Calculated properties

compound & space group & system & method & remark & density of states within about 0.4 eV of the Fermi energy [states/eV per atom] \\
\hline
TiNiP & Pnma, orthorhombic & Al$_\text{Ni}$ defect, 1 out of 8 & DFT-HSE06 & - & 0.400 \\
U$_2$PN$_2$ & P$\bar{3}$m1, trigonal & - & DFT-HSE06 & doubtful: the cells may be in different spin or electronic states, so their differences needn't come from the stated change & 0.279 \\
MgHfZn11 & P-1 & - & OFR2 & - & 0.227 \\
Y$_3$PdAg$_2$ & P4/mmm, tetragonal & Ni$_\text{Pd}$ defect, 1 out of 4 & vdW-DF-C09 & - & 0.781 \\